Computed values

Task: estimate the PBEsol on HSE06 geometries result for C on O's site next to a vacancy of O in HfZrO4 [Pc] (polar orthorhombic phase, Hf and Zr in alternate (001) planes, charge +1, spin 1/2, on the O site with 2 Hf and 2 Zr at a mean 2.19 Å and the O site with 2 Hf and 2 Zr at a mean 2.19 Å, about C1 symmetry, nucleus: Zr with 6 O at 2.06 to 2.28 Å and 1 C at 2.32 Å, 2.32 Å from the atom with the most spin) (remark: this charge is never the stable one; the isotropic part is numerically unsure by about 3 MHz; the isotropic part lacks core polarization).
Answer: isotropic component of the ⁹¹Zr hyperfine tensor -39.5 MHz